Relaxed structures from a DFT study of Ag at the coincidence interface of Ir(111) with Si-terminated 3C-SiC(111)

They can include metastable forms and reference structures, such as a clean host or a free molecule. Learned potentials proposed many of the starting structures, and made any amorphous part.

A periodic cell (AgC36Ir71Si36), relaxed in r2SCAN with the first 30 atoms held:
144
Lattice="8.1561 4.7089 0 -8.1561 4.7089 0 0 0 23.4848" pbc="T T T"
Si -2.705 1.571 20.454
Si -0.006 3.128 20.454
Si -2.704 4.687 20.454
Si 2.733 4.686 20.454
Si -5.423 6.28 20.454
Si 0.014 6.28 20.454
Si -2.725 7.837 20.454
Si 2.712 7.837 20.454
Si 0.015 9.395 20.454
C -1.805 3.129 20.968
C 3.632 3.129 20.968
C 0.914 7.838 20.968
C 0.914 1.559 21.086
C -4.524 4.698 21.055
C 0.914 4.698 21.055
C 6.351 4.698 21.055
C -1.805 6.268 21.086
C 3.632 6.268 21.086
Ir -0.452 0.756 23.014
Ir -4.537 3.143 23.014
Ir 0.901 3.143 23.014
Ir -5.864 5.487 23.014
Ir -3.17 5.465 23.014
Ir -0.427 5.487 23.014
Ir 2.267 5.465 23.014
Ir 5.011 5.487 23.014
Ir -1.818 7.852 23.014
Ir -1.805 3.129 23.057
Ir 3.632 3.129 23.057
Ir 0.914 7.838 23.057
Ir -3.171 2.336 1.742
Ir -0.434 2.341 1.745
Ir 2.265 2.334 1.743
Ir -7.249 4.711 1.744
Ir -4.526 4.698 1.677
Ir -1.812 4.709 1.743
Ir 0.911 4.697 1.677
Ir 3.627 4.71 1.743
Ir 6.35 4.697 1.677
Ir -0.451 7.043 1.742
Ir 2.283 7.05 1.744
Ir -3.153 7.051 1.744
Ir -1.803 1.555 3.931
Ir -5.879 3.918 3.93
Ir -3.161 3.909 3.947
Ir -0.442 3.92 3.93
Ir 2.268 3.915 3.931
Ir 4.987 3.914 3.946
Ir -4.521 6.263 3.931
Ir 0.916 6.273 3.947
Ir -0.451 8.623 3.931
Ir 0.913 1.559 3.969
Ir -1.806 6.268 3.962
Ir 3.632 6.268 3.963
Ir -0.452 0.784 6.159
Ir -4.518 3.133 6.156
Ir -1.806 3.131 6.186
Ir 0.927 3.132 6.159
Ir 3.636 3.132 6.186
Ir -5.885 5.474 6.159
Ir -3.173 5.498 6.154
Ir -0.451 5.471 6.153
Ir 2.269 5.485 6.157
Ir 4.995 5.48 6.157
Ir -1.787 7.839 6.153
Ir 0.916 7.837 6.186
Ir -0.447 2.349 8.365
Ir 2.28 2.345 8.366
Ir -3.173 2.351 8.376
Ir -7.243 4.695 8.365
Ir -4.531 4.711 8.382
Ir -1.805 4.702 8.374
Ir 0.911 4.687 8.382
Ir 3.643 4.705 8.375
Ir 6.367 4.702 8.383
Ir 2.275 7.042 8.376
Ir -3.161 7.053 8.374
Ir -0.446 7.052 8.374
Ir -1.893 1.559 10.589
Ir -5.835 3.838 10.589
Ir -0.432 3.896 10.598
Ir 5.02 3.864 10.604
Ir -3.135 3.965 10.607
Ir 2.314 3.994 10.59
Ir -4.544 6.267 10.6
Ir -1.804 6.27 10.576
Ir 0.857 6.27 10.607
Ir 3.635 6.268 10.573
Ir -0.436 8.642 10.598
Ag 0.915 1.559 10.747
Si -2.632 1.559 12.891
Si -5.468 3.198 12.892
Si -0.031 3.201 12.899
Si 5.408 3.197 12.894
Si -2.751 4.632 12.895
Si 2.686 4.631 12.892
Si -5.348 6.266 12.899
Si 0.085 6.267 12.895
Si -0.035 9.339 12.899
C -1.805 6.269 13.417
C 3.633 6.269 13.415
C 0.914 1.56 13.454
C -1.806 3.13 13.598
C 3.634 3.13 13.598
C -4.522 4.697 13.604
C 0.915 4.701 13.604
C 6.349 4.699 13.604
C 0.914 7.837 13.598
Si 0.914 1.559 15.401
Si -1.805 6.268 15.397
Si 3.633 6.268 15.396
Si -1.805 3.128 15.455
Si 3.632 3.13 15.454
Si -4.525 4.698 15.46
Si 0.915 4.698 15.46
Si 6.351 4.7 15.459
Si 0.915 7.838 15.455
C -0.892 1.562 16.057
C -3.62 3.119 16.053
C 1.819 3.122 16.057
C -6.342 4.703 16.057
C -0.905 4.705 16.052
C 4.532 4.706 16.053
C -3.609 6.271 16.052
C 1.829 6.271 16.053
C -0.901 7.829 16.052
Si -0.894 1.561 17.942
Si -3.62 3.122 17.941
Si 1.819 3.123 17.942
Si -6.34 4.702 17.942
Si -0.903 4.703 17.941
Si 4.534 4.704 17.941
Si -3.611 6.27 17.941
Si 1.827 6.27 17.941
Si -0.901 7.832 17.941
C -5.42 3.13 18.557
C 0.017 3.13 18.556
C -2.717 4.706 18.555
C 2.72 4.706 18.557
C -5.433 6.259 18.556
C 0.004 6.259 18.555
C 5.441 6.259 18.557
C -2.702 7.839 18.555
C 0.001 9.415 18.556

A periodic cell (AgC36Ir71Si36), relaxed in r2SCAN with the first 30 atoms held:
144
Lattice="8.1561 4.7089 0 -8.1561 4.7089 0 0 0 23.4848" pbc="T T T"
Si -2.705 1.571 20.454
Si -0.006 3.128 20.454
Si -2.704 4.687 20.454
Si 2.733 4.686 20.454
Si -5.423 6.28 20.454
Si 0.014 6.28 20.454
Si -2.725 7.837 20.454
Si 2.712 7.837 20.454
Si 0.015 9.395 20.454
C -1.805 3.129 20.968
C 3.632 3.129 20.968
C 0.914 7.838 20.968
C 0.914 1.559 21.086
C -4.524 4.698 21.055
C 0.914 4.698 21.055
C 6.351 4.698 21.055
C -1.805 6.268 21.086
C 3.632 6.268 21.086
Ir -0.452 0.756 23.014
Ir -4.537 3.143 23.014
Ir 0.901 3.143 23.014
Ir -5.864 5.487 23.014
Ir -3.17 5.465 23.014
Ir -0.427 5.487 23.014
Ir 2.267 5.465 23.014
Ir 5.011 5.487 23.014
Ir -1.818 7.852 23.014
Ir -1.805 3.129 23.057
Ir 3.632 3.129 23.057
Ir 0.914 7.838 23.057
Ir -3.175 2.342 1.745
Ir -0.439 2.35 1.746
Ir 2.263 2.342 1.743
Ir -7.253 4.717 1.743
Ir -4.529 4.703 1.677
Ir -1.815 4.716 1.746
Ir 0.907 4.704 1.677
Ir 3.622 4.718 1.744
Ir 6.345 4.703 1.677
Ir -3.158 7.057 1.746
Ir -0.456 7.051 1.744
Ir 2.28 7.057 1.746
Ir -1.812 1.57 3.935
Ir -5.889 3.931 3.932
Ir -3.176 3.927 3.937
Ir -0.451 3.932 3.939
Ir 2.262 3.928 3.934
Ir 4.984 3.93 3.934
Ir -4.528 6.278 3.942
Ir 0.908 6.282 3.938
Ir -0.458 8.641 3.942
Ir 0.908 1.573 3.964
Ir -1.813 6.283 3.965
Ir 3.621 6.28 3.972
Ir -0.462 0.797 6.153
Ir -1.812 3.147 6.197
Ir 3.62 3.148 6.198
Ir -4.521 3.155 6.154
Ir 0.914 3.152 6.164
Ir -5.9 5.495 6.155
Ir -3.179 5.509 6.163
Ir -0.46 5.494 6.162
Ir 2.258 5.508 6.156
Ir 4.984 5.496 6.157
Ir -1.806 7.853 6.156
Ir 0.906 7.855 6.194
Ir -3.177 2.378 8.395
Ir -0.448 2.35 8.368
Ir 2.236 2.371 8.4
Ir -7.253 4.731 8.382
Ir -4.544 4.734 8.361
Ir -1.819 4.729 8.374
Ir 0.909 4.734 8.359
Ir 3.627 4.736 8.375
Ir 6.342 4.719 8.357
Ir -3.176 7.073 8.382
Ir -0.467 7.074 8.392
Ir 2.271 7.072 8.37
Ir -1.894 1.547 10.593
Ir 0.897 1.598 10.633
Ir -5.874 3.901 10.611
Ir 5.003 3.909 10.611
Ir -3.195 3.988 10.593
Ir 2.324 3.977 10.593
Ir -4.595 6.293 10.604
Ir -1.838 6.332 10.587
Ir 0.863 6.336 10.594
Ir 3.602 6.309 10.571
Ir -0.44 8.705 10.603
Ag -0.46 3.932 10.735
Si -2.627 1.528 12.877
Si -5.454 3.176 12.883
Si 5.418 3.183 12.884
Si -2.739 4.617 12.875
Si 2.71 4.614 12.876
Si -5.327 6.237 12.894
Si 0.093 6.246 12.875
Si -0.018 9.307 12.893
Si 0.04 3.084 12.991
C -1.793 6.249 13.41
C 3.646 6.248 13.419
C 0.953 1.493 13.468
C -1.773 3.102 13.574
C 3.645 3.109 13.594
C -4.503 4.671 13.604
C 0.925 4.659 13.582
C 6.365 4.679 13.602
C 0.928 7.807 13.596
Si 0.935 1.525 15.428
Si -1.79 3.111 15.447
Si 3.645 3.112 15.45
Si -1.796 6.254 15.39
Si 3.644 6.25 15.39
Si -4.508 4.679 15.457
Si 0.924 4.678 15.453
Si 6.361 4.681 15.456
Si 0.924 7.816 15.451
C -3.604 3.102 16.046
C -0.895 4.689 16.044
C 1.839 6.25 16.046
C -3.598 6.255 16.049
C -0.891 7.813 16.05
C -0.878 1.544 16.053
C 1.829 3.102 16.053
C -6.326 4.676 16.062
C 4.542 4.689 16.05
Si -0.887 1.55 17.943
Si -3.61 3.111 17.939
Si 1.825 3.113 17.943
Si -6.331 4.688 17.947
Si -0.897 4.693 17.938
Si 4.54 4.693 17.939
Si -3.604 6.26 17.939
Si 1.832 6.257 17.938
Si -0.895 7.821 17.94
C 0.022 3.122 18.553
C -2.711 4.697 18.552
C 2.726 4.697 18.554
C -5.427 6.249 18.554
C 5.447 6.25 18.554
C 0.01 6.25 18.552
C -2.697 7.83 18.553
C 2.743 7.826 18.553
C 0.008 9.405 18.554

A periodic cell (AgC36Ir71Si36), relaxed in r2SCAN with the first 30 atoms held:
144
Lattice="8.1561 4.7089 0 -8.1561 4.7089 0 0 0 23.4848" pbc="T T T"
Si -2.705 1.571 20.454
Si -0.006 3.128 20.454
Si -2.704 4.687 20.454
Si 2.733 4.686 20.454
Si -5.423 6.28 20.454
Si 0.014 6.28 20.454
Si -2.725 7.837 20.454
Si 2.712 7.837 20.454
Si 0.015 9.395 20.454
C -1.805 3.129 20.968
C 3.632 3.129 20.968
C 0.914 7.838 20.968
C 0.914 1.559 21.086
C -4.524 4.698 21.055
C 0.914 4.698 21.055
C 6.351 4.698 21.055
C -1.805 6.268 21.086
C 3.632 6.268 21.086
Ir -0.452 0.756 23.014
Ir -4.537 3.143 23.014
Ir 0.901 3.143 23.014
Ir -5.864 5.487 23.014
Ir -3.17 5.465 23.014
Ir -0.427 5.487 23.014
Ir 2.267 5.465 23.014
Ir 5.011 5.487 23.014
Ir -1.818 7.852 23.014
Ir -1.805 3.129 23.057
Ir 3.632 3.129 23.057
Ir 0.914 7.838 23.057
Ir -3.174 2.333 1.749
Ir -0.436 2.341 1.742
Ir 2.267 2.333 1.739
Ir -7.249 4.714 1.75
Ir -4.526 4.697 1.677
Ir -1.813 4.711 1.74
Ir 0.912 4.697 1.679
Ir 3.627 4.71 1.741
Ir 6.349 4.697 1.677
Ir -0.453 7.045 1.74
Ir 2.285 7.051 1.74
Ir -3.15 7.049 1.75
Ir -1.801 1.555 3.937
Ir -5.879 3.917 3.934
Ir -3.168 3.916 3.936
Ir -0.445 3.917 3.934
Ir 2.272 3.914 3.934
Ir 4.995 3.92 3.935
Ir -4.523 6.264 3.935
Ir 0.916 6.268 3.934
Ir -0.45 8.623 3.936
Ir 0.913 1.556 3.964
Ir -1.808 6.269 3.964
Ir 3.634 6.27 3.963
Ir 0.924 3.106 6.122
Ir -0.468 5.49 6.122
Ir 2.289 5.503 6.123
Ir -0.45 0.781 6.165
Ir -4.51 3.128 6.161
Ir -1.791 3.135 6.201
Ir 3.623 3.138 6.201
Ir -5.888 5.474 6.161
Ir -3.17 5.495 6.162
Ir 4.99 5.478 6.164
Ir -1.796 7.839 6.163
Ir 0.913 7.826 6.202
Ir -3.167 2.347 8.388
Ir -0.458 2.314 8.391
Ir 2.286 2.309 8.378
Ir -7.238 4.702 8.388
Ir -4.522 4.7 8.376
Ir -1.839 4.708 8.377
Ag 0.915 4.699 8.363
Ir 3.668 4.706 8.392
Ir 6.353 4.7 8.377
Ir -3.163 7.051 8.387
Ir -0.465 7.082 8.392
Ir 2.301 7.081 8.377
Ir -1.865 1.556 10.609
Ir 0.916 1.574 10.576
Ir -5.857 3.875 10.61
Ir 5.027 3.863 10.608
Ir -3.141 3.957 10.61
Ir -4.57 6.268 10.608
Ir -1.793 6.261 10.575
Ir 3.621 6.264 10.577
Ir -0.417 8.679 10.608
Ir -0.402 3.878 10.651
Ir 2.282 3.972 10.65
Ir 0.863 6.247 10.65
Si -2.636 1.557 12.893
Si -5.465 3.195 12.892
Si -0.027 3.19 12.906
Si 5.41 3.194 12.893
Si -2.75 4.634 12.892
Si 2.691 4.638 12.905
Si -5.354 6.267 12.891
Si 0.078 6.268 12.905
Si -0.031 9.344 12.893
C 0.915 1.558 13.425
C -1.806 6.268 13.425
C 3.634 6.27 13.425
C -1.805 3.127 13.596
C 3.634 3.129 13.596
C -4.523 4.698 13.602
C 0.914 4.698 13.612
C 6.352 4.698 13.602
C 0.913 7.838 13.596
Si 0.915 1.558 15.399
Si -1.806 6.268 15.399
Si 3.633 6.269 15.399
Si -1.805 3.128 15.453
Si 3.633 3.129 15.453
Si -4.523 4.698 15.457
Si 0.914 4.698 15.465
Si 6.351 4.698 15.457
Si 0.914 7.838 15.453
C -0.89 1.562 16.052
C -3.619 3.121 16.053
C 1.819 3.119 16.054
C -6.342 4.704 16.053
C -0.906 4.705 16.055
C 4.532 4.705 16.052
C -3.609 6.271 16.053
C 1.829 6.272 16.054
C -0.901 7.829 16.052
Si -0.893 1.561 17.941
Si -3.619 3.123 17.941
Si 1.819 3.122 17.942
Si -6.341 4.703 17.941
Si -0.904 4.703 17.942
Si 4.534 4.703 17.941
Si -3.611 6.27 17.941
Si 1.827 6.27 17.942
Si -0.9 7.832 17.941
C -5.42 3.13 18.555
C 0.017 3.13 18.555
C -2.717 4.706 18.555
C 2.72 4.706 18.555
C -5.433 6.259 18.555
C 0.004 6.259 18.555
C 5.441 6.259 18.555
C -2.702 7.839 18.555
C 0.002 9.415 18.555

A periodic cell (AgC36Ir71Si36), relaxed in r2SCAN with the first 30 atoms held:
144
Lattice="8.1561 4.7089 0 -8.1561 4.7089 0 0 0 23.4848" pbc="T T T"
Si -2.705 1.571 20.454
Si -0.006 3.128 20.454
Si -2.704 4.687 20.454
Si 2.733 4.686 20.454
Si -5.423 6.28 20.454
Si 0.014 6.28 20.454
Si -2.725 7.837 20.454
Si 2.712 7.837 20.454
Si 0.015 9.395 20.454
C -1.805 3.129 20.968
C 3.632 3.129 20.968
C 0.914 7.838 20.968
C 0.914 1.559 21.086
C -4.524 4.698 21.055
C 0.914 4.698 21.055
C 6.351 4.698 21.055
C -1.805 6.268 21.086
C 3.632 6.268 21.086
Ir -0.452 0.756 23.014
Ir -4.537 3.143 23.014
Ir 0.901 3.143 23.014
Ir -5.864 5.487 23.014
Ir -3.17 5.465 23.014
Ir -0.427 5.487 23.014
Ir 2.267 5.465 23.014
Ir 5.011 5.487 23.014
Ir -1.818 7.852 23.014
Ir -1.805 3.129 23.057
Ir 3.632 3.129 23.057
Ir 0.914 7.838 23.057
Ir -3.172 2.337 1.742
Ir -0.435 2.342 1.743
Ir -7.25 4.711 1.745
Ir -4.528 4.697 1.676
Ir -1.812 4.712 1.745
Ir 0.913 4.698 1.675
Ir 3.625 4.711 1.745
Ir 6.348 4.702 1.687
Ir -0.453 7.046 1.741
Ir -3.153 7.052 1.742
Ir 2.27 2.335 1.75
Ir 2.279 7.05 1.754
Ir -1.804 1.559 3.943
Ir -5.882 3.922 3.936
Ir -3.17 3.917 3.935
Ir -0.443 3.92 3.931
Ir 2.269 3.917 3.938
Ir 4.992 3.918 3.936
Ir -4.525 6.271 3.937
Ir 0.916 6.269 3.937
Ir -0.449 8.624 3.941
Ir 0.912 1.561 3.969
Ir -1.808 6.271 3.965
Ir 3.633 6.27 3.969
Ir -3.187 5.503 6.136
Ir -0.429 5.487 6.125
Ir -0.455 0.78 6.167
Ir -4.504 3.138 6.169
Ir -1.803 3.105 6.154
Ir 0.914 3.139 6.166
Ir 3.632 3.129 6.2
Ir -5.884 5.477 6.166
Ir 2.264 5.494 6.167
Ir 4.991 5.471 6.163
Ir -1.794 7.825 6.175
Ir 0.915 7.84 6.201
Ir -3.187 2.317 8.376
Ir -0.422 2.314 8.386
Ir 2.263 2.347 8.392
Ir -7.239 4.71 8.388
Ir -4.555 4.703 8.381
Ag -1.798 4.704 8.389
Ir 0.953 4.705 8.375
Ir 3.638 4.707 8.386
Ir 6.353 4.701 8.379
Ir -3.173 7.081 8.409
Ir -0.439 7.082 8.406
Ir 2.279 7.051 8.39
Ir -1.86 1.585 10.596
Ir 0.917 1.575 10.59
Ir -5.864 3.879 10.61
Ir 5.009 3.898 10.607
Ir 2.3 3.967 10.608
Ir -4.564 6.264 10.602
Ir 0.854 6.27 10.598
Ir 3.635 6.287 10.586
Ir -0.421 8.683 10.61
Ir -0.439 3.886 10.659
Ir -3.137 3.964 10.659
Ir -1.806 6.307 10.662
Si -2.634 1.56 12.887
Si -5.464 3.198 12.89
Si -0.024 3.19 12.903
Si 5.413 3.19 12.884
Si -2.752 4.631 12.906
Si 2.691 4.635 12.889
Si -5.349 6.265 12.888
Si 0.082 6.264 12.889
Si -0.029 9.343 12.891
C 0.917 1.558 13.416
C -1.805 6.264 13.426
C 3.634 6.27 13.416
C -1.801 3.126 13.603
C 3.636 3.128 13.59
C -4.525 4.698 13.607
C 0.917 4.697 13.599
C 6.352 4.698 13.595
C 0.914 7.836 13.592
Si 0.915 1.559 15.397
Si 3.634 3.128 15.448
Si -1.804 6.268 15.399
Si 3.633 6.269 15.393
Si 0.913 7.837 15.449
Si -1.803 3.127 15.457
Si -4.525 4.698 15.459
Si 0.915 4.698 15.456
Si 6.351 4.698 15.452
C 1.819 3.12 16.049
C 4.533 4.705 16.048
C 1.829 6.27 16.049
C -0.888 1.559 16.051
C -3.619 3.12 16.052
C -6.344 4.704 16.051
C -0.904 4.704 16.052
C -3.609 6.27 16.051
C -0.901 7.829 16.05
Si -0.892 1.559 17.941
Si -3.619 3.122 17.941
Si 1.819 3.122 17.939
Si -6.341 4.703 17.94
Si -0.903 4.703 17.941
Si 4.534 4.703 17.939
Si -3.611 6.27 17.94
Si 1.827 6.269 17.939
Si -0.901 7.831 17.94
C -5.421 3.129 18.554
C 0.018 3.129 18.554
C -2.717 4.706 18.554
C 2.721 4.706 18.553
C -5.433 6.259 18.554
C 0.004 6.259 18.554
C 5.442 6.259 18.554
C -2.702 7.839 18.553
C 0.002 9.414 18.555

A slab (AgC36Ir72Si36, net moment 7.7 μB), relaxed in r2SCAN with the first 30 atoms held:
145
Lattice="8.1561 4.7089 0 -8.1561 4.7089 0 0 0 34.1" pbc="T T F"
Si -2.704 1.57 14.015
Si -0.006 3.127 14.015
Si -2.704 4.686 14.015
Si 2.734 4.686 14.015
Si -5.423 6.279 14.015
Si 0.014 6.279 14.015
Si -2.725 7.836 14.015
Si 2.713 7.836 14.015
Si 0.015 9.395 14.015
C -1.805 3.128 14.529
C 3.633 3.128 14.529
C 0.914 7.837 14.529
C 0.914 1.558 14.646
C -4.523 4.697 14.616
C 0.914 4.697 14.616
C 6.351 4.697 14.616
C -1.805 6.267 14.646
C 3.633 6.267 14.646
Ir -0.451 0.755 16.574
Ir -4.536 3.142 16.574
Ir -1.805 3.128 16.617
Ir 0.901 3.142 16.574
Ir 3.633 3.128 16.617
Ir -5.864 5.487 16.574
Ir -3.17 5.464 16.574
Ir -0.426 5.486 16.574
Ir 2.267 5.464 16.574
Ir 5.011 5.486 16.574
Ir 0.914 7.837 16.617
Ir -1.818 7.851 16.574
Ag -0.886 1.548 4.516
Si -0.019 0.036 6.465
Si -2.656 1.557 6.464
Si -5.425 3.134 6.481
Si -0.018 3.08 6.465
Si -2.706 4.69 6.517
Si 2.731 4.691 6.482
Si -5.438 6.266 6.519
Si 0 6.266 6.481
Si -2.705 7.844 6.518
C 0.904 4.679 7.04
C 3.654 6.267 7.041
C 0.904 7.854 7.036
C 0.924 1.558 7.134
C -1.809 3.135 7.128
C 3.633 3.127 7.085
C -4.522 4.697 7.088
C 6.347 4.689 7.133
C -1.805 6.266 7.089
Si 0.917 1.558 9.014
Si -1.806 3.13 9.008
Si 3.632 3.129 8.993
Si -4.524 4.695 8.997
Si 0.91 4.69 8.97
Si 6.35 4.695 9.013
Si -1.802 6.267 8.997
Si 3.642 6.267 8.97
Si 0.91 7.844 8.966
C -0.9 1.56 9.616
C -3.618 3.126 9.602
C 1.823 3.133 9.602
C -6.337 4.69 9.602
C -0.895 4.697 9.602
C 4.534 4.697 9.602
C -3.619 6.269 9.599
C 1.819 6.269 9.565
C -0.891 7.835 9.602
Si -0.9 1.56 11.507
Si -3.618 3.126 11.501
Si 1.822 3.132 11.501
Si -6.337 4.692 11.501
Si -0.896 4.697 11.501
Si 4.535 4.698 11.501
Si -3.618 6.269 11.5
Si 1.819 6.269 11.485
Si -0.893 7.835 11.501
C 0.019 3.127 12.109
C -8.152 4.706 12.109
C -2.714 4.706 12.104
C 2.721 4.71 12.104
C -5.436 6.259 12.104
C 0.005 6.259 12.104
C 5.438 6.259 12.109
C -2.7 7.836 12.104
C 2.735 7.832 12.104
Ir -4.526 4.695 18.726
Ir 0.911 4.695 18.727
Ir 6.349 4.695 18.726
Ir -3.173 2.332 18.791
Ir -0.433 2.337 18.792
Ir 2.264 2.332 18.791
Ir -7.248 4.709 18.792
Ir -1.81 4.709 18.792
Ir 3.627 4.709 18.792
Ir -3.152 7.046 18.792
Ir -0.455 7.041 18.791
Ir 2.285 7.046 18.792
Ir -1.804 1.555 20.985
Ir 0.915 1.556 21.019
Ir -5.879 3.911 20.984
Ir -3.163 3.911 20.985
Ir -0.442 3.911 20.984
Ir 2.274 3.912 20.985
Ir 4.996 3.911 20.984
Ir -4.522 6.264 20.985
Ir -1.804 6.265 21.019
Ir 0.915 6.264 20.985
Ir 3.634 6.265 21.019
Ir -0.445 8.62 20.985
Ir -0.445 0.771 23.224
Ir -4.519 3.125 23.224
Ir -1.803 3.125 23.227
Ir 0.918 3.125 23.224
Ir 3.635 3.125 23.227
Ir -5.881 5.478 23.223
Ir -3.164 5.48 23.224
Ir -0.444 5.478 23.223
Ir 2.273 5.48 23.224
Ir 4.994 5.478 23.223
Ir -1.801 7.834 23.224
Ir 0.916 7.834 23.227
Ir -3.161 2.339 25.433
Ir -0.443 2.34 25.433
Ir 2.277 2.339 25.433
Ir -7.239 4.693 25.433
Ir -4.521 4.694 25.428
Ir -1.802 4.694 25.433
Ir 0.917 4.694 25.428
Ir 3.635 4.693 25.433
Ir 6.354 4.694 25.428
Ir -3.161 7.048 25.433
Ir -0.442 7.048 25.433
Ir 2.276 7.048 25.433
Ir -1.802 1.553 27.602
Ir 0.917 1.554 27.604
Ir -5.878 3.909 27.602
Ir -3.161 3.909 27.603
Ir -0.441 3.908 27.602
Ir 2.277 3.909 27.603
Ir 4.997 3.909 27.602
Ir -4.521 6.262 27.604
Ir -1.801 6.263 27.604
Ir 0.917 6.262 27.603
Ir 3.636 6.263 27.604
Ir -0.442 8.619 27.603

A slab (AgC36Ir72Si36, net moment 7.7 μB), relaxed in r2SCAN with the first 30 atoms held:
145
Lattice="8.1561 4.7089 0 -8.1561 4.7089 0 0 0 34.1" pbc="T T F"
Si -2.704 1.57 14.015
Si -0.006 3.127 14.015
Si -2.704 4.686 14.015
Si 2.734 4.686 14.015
Si -5.423 6.279 14.015
Si 0.014 6.279 14.015
Si -2.725 7.836 14.015
Si 2.713 7.836 14.015
Si 0.015 9.395 14.015
C -1.805 3.128 14.529
C 3.633 3.128 14.529
C 0.914 7.837 14.529
C 0.914 1.558 14.646
C -4.523 4.697 14.616
C 0.914 4.697 14.616
C 6.351 4.697 14.616
C -1.805 6.267 14.646
C 3.633 6.267 14.646
Ir -0.451 0.755 16.574
Ir -4.536 3.142 16.574
Ir -1.805 3.128 16.617
Ir 0.901 3.142 16.574
Ir 3.633 3.128 16.617
Ir -5.864 5.487 16.574
Ir -3.17 5.464 16.574
Ir -0.426 5.486 16.574
Ir 2.267 5.464 16.574
Ir 5.011 5.486 16.574
Ir 0.914 7.837 16.617
Ir -1.818 7.851 16.574
Ag -1.809 3.106 4.501
Si -2.677 1.616 6.484
Si -0.059 3.127 6.487
Si -2.678 4.639 6.489
Si 2.726 4.698 6.488
Si -5.43 6.267 6.488
Si 0.007 6.266 6.482
Si -2.711 7.837 6.488
Si 2.728 7.836 6.482
Si 0.007 9.407 6.482
C 0.904 1.567 7.062
C 3.632 3.128 7.072
C -4.511 4.693 7.061
C 0.904 4.688 7.061
C 6.348 4.711 7.061
C -1.808 6.254 7.062
C 3.646 6.271 7.061
C 0.914 7.837 7.07
C -1.805 3.128 7.253
Si 0.908 1.561 8.983
Si 3.632 3.128 8.982
Si -4.518 4.694 8.982
Si 0.908 4.694 8.982
Si 6.351 4.704 8.982
Si -1.805 6.261 8.983
Si 3.638 6.27 8.982
Si 0.914 7.837 8.977
Si -1.805 3.128 9.076
C -0.894 1.55 9.624
C -3.627 3.128 9.624
C 1.822 3.128 9.59
C -6.336 4.696 9.584
C -0.893 4.706 9.624
C 4.538 4.696 9.59
C -3.618 6.268 9.59
C 1.819 6.268 9.583
C -0.898 7.837 9.584
Si -0.895 1.552 11.511
Si -3.625 3.128 11.511
Si 1.821 3.128 11.495
Si -6.337 4.696 11.493
Si -0.895 4.704 11.511
Si 4.538 4.697 11.495
Si -3.618 6.268 11.495
Si 1.819 6.269 11.492
Si -0.897 7.837 11.493
C 0.019 3.127 12.108
C -2.716 4.708 12.108
C 2.722 4.707 12.101
C -5.436 6.259 12.101
C 0.004 6.264 12.108
C 5.438 6.258 12.108
C -2.701 7.836 12.101
C 2.731 7.835 12.108
C 0.007 9.411 12.108
Ir -4.525 4.694 18.726
Ir 0.912 4.694 18.726
Ir 6.349 4.694 18.726
Ir -3.173 2.331 18.791
Ir -0.433 2.336 18.792
Ir 2.265 2.331 18.791
Ir -7.247 4.708 18.792
Ir -1.81 4.708 18.791
Ir 3.628 4.708 18.792
Ir -3.152 7.045 18.792
Ir -0.454 7.04 18.791
Ir 2.286 7.045 18.792
Ir -1.802 1.553 20.985
Ir 0.917 1.554 21.019
Ir -5.878 3.91 20.984
Ir -3.162 3.91 20.985
Ir -0.44 3.91 20.984
Ir 2.275 3.91 20.985
Ir 4.997 3.91 20.984
Ir -4.521 6.262 20.984
Ir -1.802 6.263 21.019
Ir 0.916 6.262 20.984
Ir 3.635 6.263 21.019
Ir -0.444 8.619 20.985
Ir -0.444 0.769 23.223
Ir -4.518 3.123 23.223
Ir -1.801 3.123 23.227
Ir 0.92 3.123 23.223
Ir 3.636 3.123 23.227
Ir -5.879 5.476 23.223
Ir -3.162 5.478 23.223
Ir -0.442 5.476 23.223
Ir 2.275 5.478 23.223
Ir 4.995 5.476 23.223
Ir -1.799 7.832 23.223
Ir 0.918 7.832 23.227
Ir -3.159 2.337 25.433
Ir -0.441 2.337 25.433
Ir 2.279 2.337 25.433
Ir -7.238 4.691 25.433
Ir -4.519 4.691 25.428
Ir -1.8 4.691 25.433
Ir 0.919 4.691 25.428
Ir 3.637 4.691 25.433
Ir 6.356 4.691 25.428
Ir -3.159 7.046 25.433
Ir -0.44 7.046 25.433
Ir 2.278 7.046 25.433
Ir -1.8 1.551 27.603
Ir 0.92 1.552 27.603
Ir -5.876 3.906 27.602
Ir -3.159 3.907 27.602
Ir -0.439 3.906 27.602
Ir 2.279 3.907 27.602
Ir 4.999 3.906 27.602
Ir -4.519 6.26 27.603
Ir -1.799 6.261 27.603
Ir 0.919 6.26 27.603
Ir 3.638 6.261 27.603
Ir -0.44 8.616 27.602
